First-principles data

| compound | symmetry | system | method | result |
|---|---|---|---|---|
| RbScAu₂Sb₂ | P3̄m1 | Mössbauer hyperfine parameters of 121Sb | r2SCAN+rVV10 | isomer shift (IS) at the Sb site relative to InSb 0.55 mm/s; nuclear quadrupole coupling constant of antimony 6.62 mm/s; electric field gradient Vzz at Sb -15.1 ×10²¹ V/m²; Sb-site field-gradient asymmetry parameter 0.00 |
| Gd₅Pd₂O₁₂ | C2/m | - | r2SCAN | spontaneous magnetization 1.53 T; spin polarization ratio at the Fermi level 98 % |
| Zr₅Fe₄Zn | P4/mmm | - | r2SCAN | d ln M/d ln V 2.74; bulk modulus under hydrostatic loading 120 GPa |
| Ti₂VNi₉ | P4/mmm | - | r2SCAN | 3d-projected local density of states at the Fermi level per eV per titanium atom 0.17; 3d-projected local density of states at the Fermi level per eV per vanadium atom 1.51; 3d-projected local density of states at the Fermi level per eV per nickel atom 0.17 |
| BaMnF₆ | R3̄ | - | r2SCAN+U | E_VBM − E_VBM(opposite spin) 0.27 eV; onset of opposite-spin states above the bottom of the conduction band 0.67 eV |
| GaSe2 | P-1 | - | r2SCAN+rVV10 | per-atom electron population of the occupied Ga(4s) states 1.0; centroid of the occupied Ga 4s PDOS (E_VBM = 0) -7.59 eV; per-atom electron population of the occupied Ga(4p) states 1.7; per-atom electron population of the occupied Se(4p) states 4.3; centroid of the occupied Se 4p PDOS (E_VBM = 0) -3.17 eV |
| K2InGaF6 | R-3 | - | HSE06 | calculated smallest direct band-gap energy Eg,dir 4.78 eV; calculated fundamental gap including spin–orbit effects 4.51 eV |
| W2CrIr9 | P4/mmm | - | r2SCAN | D(EF) 0.51 per eV per atom |